DFT results

formula & case & method & remark & result \\
\hline
amorphous InGaZnO4 (a-InGaZnO4) & Zn atom (bonded to 4 O; 3.66 Å from the defect) at an O vacancy holding one H (charge -1; as H on metal; the missing O was bonded to 1 In, 1 Ga and 1 Zn; nearest metals Ga at 1.4 Å, In at 1.7 Å, Zn at 2.2 Å, Zn at 3.3 Å and In at 3.5 Å) & HSE06 on r2SCAN geometries & such values missed their lab check; a learned potential made the glass; metals trap two of the electrons, and in HSE06 such forms are almost never as stable as charge +1 & C_Q(⁶⁷Zn) -24.0 MHz \\
alpha-As2Se3 & interstitial Cl, Δμ_i = 0 for all elements, relative to the elemental phases & rev-vdW-DF2 with HSE06 band edges & a lower state may be missing; not converged with the cell's size; not checked against measurements & defect formation energy at mid-gap 0.11 eV; ground-state defect charge for E_F − E_V = E_g/2 -1 e \\